First-principles data

With ωB97X-D3(BJ), we obtain for the transition state of the gas-phase protolysis MnCp2 + CH3CH2OH → Mn(CH3CH2O)Cp + CpH (sextet path) a r(Mn–C) for the bond being broken of 2.49 Å, a Mayer bond order of the scissile manganese–carbon bond of 0.64, a r(H–O) for the bond being broken of 1.36 Å, a Mayer bond order of the scissile hydrogen–oxygen bond of 0.29, a Mn-O distance (forming bond) of 1.98 Å and a Mn–O Mayer bond order (forming bond) of 0.51.

Calculations on the pair of substitutional Mn on the Al site and off-centre substitutional C on the Ni site in NiAl (nickel monoaluminide) (Pm-3m) (structure type: CsCl, supercell size: 108 sites) with r²SCAN yield a Mn–C interatomic distance (most energetically favourable geometry identified) of 1.90 Å.